DFT results

Formula; Space group; Method; Remark; Result
Li2ZnI4; Pnma; r2SCAN+rVV10; -; "bulk-to-shear modulus ratio 1.81; vl 2.69 km s⁻¹; shear wave velocity 1.52 km s⁻¹; average sound speed v_avg 1.69 km s⁻¹; θ_Debye 160 K; glass limit of κ_lat 0.32 W m-1 K-1"
HfMnNiAl5; I4mm; r²SCAN; -; bulk modulus B 117 GPa
PdBr3F; C2/m; r²SCAN; -; average interband contribution to Im(ε) in the 800–2500 nm range 3.3
Sr4MnRe2O12; R-3m; r2SCAN+U; -; "distance to the convex hull 0.0 meV per atom; calculated density 6.65 g cm⁻³; formation energy E_f calculated with spin–orbit coupling (SOC) -2.621 eV atom⁻¹"
C14H13NO3S; P-1; r2SCAN+rVV10; -; "electron occupation of the 2p subshell per nitrogen atom 3.9; centre of gravity of the occupied N 2p states with respect to the top of the valence band -5.41 eV; electron occupation of the 3p subshell per sulfur atom 1.6; centre of gravity of the occupied S 3p states with respect to the top of the valence band -7.46 eV"
MgCo6As4; P-6m2; r²SCAN; -; volume per atom 12.8 Å³/atom
HfNi6Ga; P4/mmm; r²SCAN; -; bulk modulus B 202 GPa
SrCa4Rh; Immm; r²SCAN; -; "average Sr Bader charge 0.67 e; average Ca Bader charge 0.69 e; average Rh Bader charge -3.43 e"
ScPt9Al2; P4/mmm; r²SCAN; -; "unscreened free-carrier plasma energy ħω_p 4.01 eV; lowest of the three principal unscreened plasma energies 3.37 eV; lowest-energy plasmon 21.25 eV; solar absorptance of an opaque sample 41 %; light transmittance τv of a 10 nm layer 11 %; width of the hyperbolic region 0.00 eV"
ErPdGa2; Cmcm; r²SCAN; -; "electron occupation of the 5d subshell per erbium atom 2.1; occupied Er 5d band centre relative to EF -2.64 eV; electron occupation of the 4d subshell per palladium atom 9.2; occupied Pd 4d band centre relative to EF -3.60 eV; electron occupation of the 4s subshell per gallium atom 1.0; occupied Ga 4s band centre relative to EF -6.78 eV"
Cs2BeF4; Pnma; r²SCAN; -; "hydrostatic pressure coefficient of the energy gap 218 meV/GPa; computed band-gap deformation potential dE_g/d ln V -6.20 eV; computed logarithmic volume derivative of the minimum direct bandgap -6.83 eV; incompressibility K 28.4 GPa"
La4Rh7Bi6; Im-3m; r²SCAN; -; total DOS at the Fermi energy calculated with SOC 0.63 per eV per atom
EuCrPoO6; P-31c; r²SCAN; -; "average Eu Bader charge 2.14 e; average Cr Bader charge 1.98 e; average Po Bader charge 2.86 e; average O Bader charge -1.16 e"
YAuTe2; P-421m; r2SCAN+rVV10; -; "NN Au–Te separation 2.86 Å; NN Y–Te separation 2.95 Å"
LaNiZnGe2; P4/nmm; r²SCAN; -; "elastic shear modulus 56.1 GPa; E-modulus 142 GPa; Poisson's ratio σ 0.26; calculated density 7.45 g cm⁻³; incompressibility K 99.8 GPa; Ranganathan–Ostoja-Starzewski anisotropy index 0.25"
Rb2NpI5Cl; I4mm; r2SCAN+rVV10; -; volume per atom 42.5 Å³/atom
Co2Rh3Pt4; C2/m; r²SCAN; metallic, and in good metals electrons carry most of the heat; "bulk-to-shear modulus ratio 2.25; vl 4.88 km s⁻¹; shear wave velocity 2.58 km s⁻¹; average sound speed v_avg 2.88 km s⁻¹; θ_Debye 355 K; glass limit of κ_lat 0.96 W m-1 K-1"
LaPt2Ga3; Cmcm; r²SCAN; -; "optical dielectric constant (real part, 633 nm) -1.9; absorptive part ε2 of the complex permittivity for 633 nm light 22"
La4RhSe3; Cmmm; r2SCAN+rVV10; -; ρ × λ (worst axis) 42.5 ×10⁻¹⁶ Ω m²
NbWMo; I4mm; r²SCAN; -; bulk modulus B 254 GPa
CsMn4As3; P4/mmm; r2SCAN shifted to the HSE06 gap; -; "refractive index extrapolated to infinite wavelength 3.03; optical dielectric constant 9.17; index of refraction n for 589 nm light 3.53; long-wavelength refractive-index anisotropy 0.302; birefringence at a wavelength of 589 nm 0.032; E_onset (direct absorption, α = 1/μm) 1.22 eV"
Ga3Cl7; Pna21; r2SCAN+rVV10; -; "average Ga Bader charge 1.36 e; average Cl Bader charge -0.58 e"
Sc3Ir4Ga; R-3m; r²SCAN; -; "volume-normalised absorption cross-section of a small spherical particle in water over 400–700 nm 18 μm²/μm³; volume-normalised absorption cross-section of a small spherical particle in water over 700–1350 nm 4.4 μm²/μm³"
Cu2AsBr5; P1; r2SCAN+rVV10; -; computed electronic band gap 0.98 eV